DFT results

crystal, symmetry, system, method, remark, total energy with respect to the Amm2 configuration with 60% unlike-atom pairs [meV/atom]
Ni2Co3Ru5, Amm2, Amm2 order with 40% unlike pairs, r2SCAN, doubtful: it includes the strain energy of another functional's geometry, -20.43